{"compound": "MgScZr2", "space_group": "P4mm", "system": "(110) surface, 11.1 Å film", "method": "HSE03", "DOS near EF (about ±0.2 eV) [states/eV per atom]": 1.300}
{"compound": "InSn3", "system": "(0001) film, about 11 Å thick", "method": "DFT (LDA)", "remark": "doubtful", "DOS near EF (about ±0.2 eV) [states/eV per atom]": 0.464}